DFT results

Crystal	System	Functional	Remark	Result
w-AlN:Sc with Sc at 25% of cation sites, filling adjacent (0001) cation layers successively	supercell of Al36Sc12N48, σ_ij = 0 for all components	HSE06	this method missed its lab check	calculated band gap (counting any defect levels) 4.35 eV
rutile cell of 8 TiO2 formula units with 2 Ti replaced with Al and 1 O atom removed	lowest-energy configuration found, (110) film epitaxially strained to IrO2, space group Cm	HSE06 on r²SCAN+rVV10 geometries	not checked against measurements	calculated band gap 3.86 eV
zinc blende GaN with Zn on 18.8% of the cation sites and compensating vacancies on 6.25% of the N sites	stress-free, one quasi-random Ga39Zn9N45 cell	LDA	the same calculation in HSE06 missed its lab check	calculated band gap (counting any defect levels) 0.71 eV
polar orthorhombic (Pca21) Hf0.5Zr0.5O2 with Gd on 12.5% of the cation sites and Nb on 12.5% of the cation sites	stress-free, one quasi-random Hf12Zr12Gd4Nb4O64 cell, uniform polarization reversal with oxygen crossing the cation planes, through Pbcm	HSE06 on r²SCAN+rVV10 geometries	4f levels left out	calculated band gap (at the transition state) 4.53 eV
P21/c monoclinic phase of Hf0.5Zr0.5O2 with In dopants at 18.8% of cation sites and charge-neutralizing O vacancies at 4.69% of sites	unstressed, disorder represented by a single Hf13Zr13In6O61 quasirandom cell	r²SCAN+rVV10	not checked against measurements	calculated band gap (counting any defect levels) 3.93 eV
P21/c monoclinic phase of HfO2 with Sb dopants at 18.8% of cation sites and charge-neutralizing O vacancies at 4.69% of sites	unstressed, disorder represented by a single Hf26Sb6O61 quasirandom cell	HSE06 on r²SCAN+rVV10 geometries	not checked against measurements	calculated band gap (counting any defect levels) 2.78 eV
Cr-doped wurtzite AlN with Cr on 25% of cation sites	unstressed, disorder represented by a single Al36Cr12N48 quasirandom cell	HSE06 on r²SCAN+rVV10 geometries	this method missed its lab check; a structure has almost no gap, so the k-mesh may be too coarse	calculated band gap (counting any defect levels) 1.00 eV
t-phase Hf0.5Zr0.5O2 (space group P42/nmc) with 12.5 cation% Sn	unstressed, disorder represented by a single Hf14Zr14Sn4O64 quasirandom cell	r²SCAN+rVV10	not checked against measurements	calculated band gap (counting any defect levels) 4.45 eV
wurtzite polymorph of Ga0.75Sc0.25N with 4.17 vacancies per 100 cation sites charge-balanced by 4.17 vacancies per 100 N sites	unstressed, disorder represented by a single Ga34Sc12N46 quasirandom cell	HSE06	this method missed its lab check	calculated band gap (counting any defect levels) 2.57 eV
R-type MoSe2 homobilayer with AbA BcB stacking	biaxial strain of +4%, stacking sequence read from the bottom up, capital letters denote anions	LDA	not checked against measurements	calculated band gap 0.49 eV
t-phase HfO2 (space group P42/nmc) with 12.5 cation% Ti	polar-phase (001) in-plane lattice, ε_∥ = 0%, this phase in its lowest-energy epitaxial orientation, single quasirandom Hf28Ti4O64 supercell	r²SCAN+rVV10	not checked against measurements; the tetragonal cell is distorted, and is tetragonal only on average	calculated band gap (counting any defect levels) 3.64 eV
P42/nmc-phase ZrO2 whose cation sites are 12.5% Er and whose O sites are 3.12% vacant, the vacancies compensating the dopant	unstressed, disorder represented by a single Zr28Er4O62 quasirandom cell	HSE06	not checked against measurements; 4f levels left out	calculated band gap (counting any defect levels) 5.58 eV
monoclinic P21/c HfO2 doped with 3.12% Si on the cation sites	unstressed, disorder represented by a single Hf31SiO64 quasirandom cell	HSE06 on r²SCAN+rVV10 geometries	not checked against measurements	calculated band gap (counting any defect levels) 5.65 eV
monoclinic P21/c Hf0.5Zr0.5O2 doped with 6.25% Ti on the cation sites	polar-phase (001) in-plane lattice, ε_∥ = -2%, this phase in its lowest-energy epitaxial orientation, single quasirandom Hf15Zr15Ti2O64 supercell	HSE06 on r²SCAN+rVV10 geometries	not checked against measurements	calculated band gap (counting any defect levels) 4.81 eV
polar orthorhombic HfO2 (space group 29) with cation-site Sc at 6.25% and compensating O vacancies on 1.56% of the O sublattice	polar-phase (001) in-plane lattice, ε_∥ = -3%, this phase in its lowest-energy epitaxial orientation, single quasirandom Hf30Sc2O63 supercell	HSE06 on r²SCAN+rVV10 geometries	not checked against measurements	calculated band gap (counting any defect levels) 5.07 eV
wurtzite ZnO with Ca on 4.17% of the cation sites	stress-free, one quasi-random Zn46Ca2O48 cell, uniform polarization reversal through the layered hexagonal structure	HSE06 on r²SCAN+rVV10 geometries	-	calculated band gap (at the transition state) 2.79 eV